Computed values

Q: What does PBEsol give for a neutral missing W atom in tetragonal ordered Mo0.5W0.5O3 (space group P4mm, No. 99) (32-atom simulation cell, with respect to the elemental phases) (remark: doubtful: the cell's symmetry or starting geometry may have kept it from a lower structure)?
A: The E_form is 16.32 eV.

Task: estimate the r²SCAN+D3(BJ) result for monoclinic Ga2InSSeTe (space group Cm, No. 8).
Answer: hole conductivity effective mass (directional harmonic mean) 0.670 m₀ and ΔE_mix vs. Cm InGa2Te2Se and Cm InGa2S2Se 10.35 meV per atom

Q: What does HSE06 give for Ni substituting for Cr in CrGa2AlO6 (space group R3) (1 in 4)?
A: The calculated largest Eg near the Fermi energy is 2.671 eV, the calculated occupied-unoccupied gap is 0.619 eV, the total spin moment per cell is 10 Bohr magnetons and the maximum local spin moment is 2.853 Bohr magnetons.

Q: What does TM give for neutral antisite Se on the Sn sublattice in a sheet of zirconium tin selenide (ZrSn2Se6) (simulation box of 36 atoms)?
A: The calculated largest Eg near the Fermi energy is 0.575 eV and the calculated occupied-unoccupied gap is 0.575 eV.

Q: What does PBEsol give for tetragonal I2La2O8SbY3 (space group I4mm, No. 107)?
A: The conduction-band effective mass is 0.61 m₀.

Task: estimate the PET-MAD-S 1.6 (machine-learned potential) result for orthorhombic intermetallic CaAuZn2 (space group Cmcm, No. 63).
Answer: cell volume per atom 19.5 Å³/atom

Q: What does HSE06 give for a neutral missing Ge atom (next to 1 Ge and 3 Si) in rhombohedral Ge4Si9Sn (space group R3m, No. 160) (simulation box of 42 atoms)?
A: The mean density of states in a window of roughly ±0.4 eV centred on EF is 0.124 states/eV per atom.

Task: estimate the HSE12 result for a (111) film of TaH2 (about 10 Å thick, with N for the outermost H).
Answer: calculated bandgap 0.00 eV